DFT results

Y2Te3 (space group R-3m), (0001) surface
functional: r²SCAN
specific surface energy: 0.03 J/m2